Calculated properties

Q: What does DFT (r2SCAN) give for neutral Co$_{\mathrm{Si}}$ in ThCr2Si2-type LaCo$_{2}$Si$_{2}$ (I4/mmm) (25-atom supercell)?
A: The density of states within about 0.4 eV of the Fermi level is 0.699 states/eV per atom.